First-principles data

## PdAgZn4 (space group F-43m)
r²SCAN results
Zn–Zn nearest-neighbor distance: 2.48 angstrom
NN Ag–Zn separation: 2.91 angstrom
NN Pd–Zn separation: 2.91 angstrom